Computed values

Compound & Space group & Theory & Net magnetic moment [μB per atom] \\
\hline
MgSe$_{8}$Ti$_{4}$ & R$\bar{3}$m & r²SCAN & 0.14 \\
Np$_{2}$O$_{12}$Rb$_{5}$ & C2/m & r²SCAN & 0.05 \\
F$_{9}$GaLi$_{2}$Rb$_{3}$ & P$\bar{3}$m1 & r²SCAN & 0.07 \\
MnPd2Pt9 & P4/mmm & r²SCAN & 0.43 \\
AuBa$_{5}$Pd & C2/c & r²SCAN & 0.10 \\
CuAmW2O8 & P-1 & r²SCAN & 0.00 \\
CrF$_{6}$Sn$_{2}$ & C2/c & r2SCAN+U+rVV10 & 0.44 \\
NiAs-type CoSb & P63/mmc & r²SCAN & 0.00 \\
Fe$_{2}$Pd$_{4}$Pt$_{3}$ & C2/m & r²SCAN & 1.01 \\
Ge$_{5}$Mn$_{6}$SbZr & P$\bar{6}$m2 & r²SCAN & 0.00 \\
AlNiPtRh & I$\bar{4}$m2 & r²SCAN & 0.37 \\
Al$_{2}$Ba$_{3}$Fe$_{2}$Ga$_{2}$O$_{12}$ & P2$_{1}$ & r2SCAN+U & 0.00 \\
CrNi$_{3}$Sb$_{4}$ & P$\bar{3}$m1 & r²SCAN & 0.46 \\
CuMgTi(PO4)3 & R3c & r²SCAN & 0.00 \\
CuZnV2O7 & C2 & r²SCAN & 0.09 \\
CrFeO$_{6}$Y$_{2}$ & P2$_{1}$/c & r2SCAN+U & 0.20 \\